Calculations on gaseous PO2(OH) (name: hydroxodioxophosphorus) with G0W0@ωB97X-D3(BJ)//ωB97X-D3(BJ) yield an ionisation energy of occupied level 7, counted from the highest, degenerate levels grouped of 16.6 eV and an ionisation energy of occupied level 8, counted from the highest, degenerate levels grouped of 17.8 eV. With G0W0@ωB97X-D3(BJ)//ωB97X-D3(BJ), we obtain for gaseous TiOI (name: iodooxotitanium) (remark: not checked against measurements) an ionisation energy of occupied level 7, counted from the highest, degenerate levels grouped of 12.1 eV, an ionisation energy of occupied level 8, counted from the highest, degenerate levels grouped of 20.2 eV and an ionisation energy of occupied level 9, counted from the highest, degenerate levels grouped of 27.1 eV.